alpha-Al2O3, defect pair of a substitutional hafnium impurity at the aluminum site and an oxygen monovacancy, charge 0, spin 1/2, about C1 symmetry, nucleus: O with 4 Al at 1.84 to 1.98 Å, 3.15 Å from the atom with the most spin / r²SCAN on HSE06 geometries / ¹⁷O quadrupolar coupling constant CQ 2.01 MHz / spin density integrated over the atom's Voronoi cell 0.030 electrons
HfO2 [Pca21], N on O's site next to Sc on Hf's site, charge +1, spin 1/2, on the O site with 3 Hf at a mean 2.10 Å, about C1 symmetry, nucleus: O with 4 Hf at 2.12 to 2.29 Å, 2.5 Å from the atom with the most spin / r²SCAN on HSE06 geometries (remark: the electron may be partly the host's own) / ¹⁷O quadrupolar coupling constant CQ -1.49 MHz / spin density integrated over the atom's Voronoi cell 0.017 electrons
ordered Hf0.5Zr0.5O2 [Pc], defect pair of a substitutional carbon impurity at the oxygen site and a substitutional lanthanum impurity at the zirconium site, polar orthorhombic phase, Hf and Zr in alternate (001) planes, charge 0, spin 1/2, on the O site with 1 Hf and 2 Zr at a mean 2.11 Å, about C1 symmetry, nucleus: O with 2 Hf at 2.15 to 2.18 Å and 2 Zr at 2.15 to 2.36 Å, 2.55 Å from the atom with the most spin / DD-PBE0 on HSE06 geometries (remark: the sign means little, as η is near 1) / ¹⁷O quadrupolar coupling constant CQ -1.25 MHz
m-ZrO2, defect pair of a substitutional silicon impurity at the zirconium site and a native oxygen interstitial, charge +1, spin 1/2, about C1 symmetry, nucleus: O with 1 Si at 1.78 Å and 2 Zr at 2.10 to 2.22 Å, 2.3 Å from the atom with the most spin / r²SCAN on HSE06 geometries / ¹⁷O quadrupolar coupling constant CQ -2.74 MHz / spin density integrated over the atom's Voronoi cell 0.101 electrons